First-principles data

Q: What does PBE give for Li₄AgF₅ (space group R3̄m) (+3% (0001) biaxial strain)?
A: The length of lattice vector a is 3.017 Å, the length of lattice vector c is 38.19 Å, the D_calc is 3.816 g/cm^3, the mean NN distance is 2.118 Å, the minimum first-shell coordination distance d_min of Ag is 2.513 Å and the longest Ag–X distance (X = first-shell neighbor) is 2.513 Å.

Q: What does r²SCAN give for Mg₂SnSiO₆ (space group R3)?
A: The elastic stiffness constant C33 is 279.4 GPa, the elastic stiffness constant C44 is 85.60 GPa, the Poisson's ratio from the Hill-averaged bulk and shear moduli is 0.256, the vL (polycrystal) is 8.029 km/s, the vt (polycrystal) is 4.601 km/s and the ΘD (elastic) is 707.7 K.

Task: estimate the PBE result for Fe₂Co₄InSi (space group R3̄m).
Answer: mean atomic volume 12 Å³/atom

Task: estimate the PBEsol result for In₃GaN₄ (space group R3m).
Answer: mean atomic volume 14 Å³/atom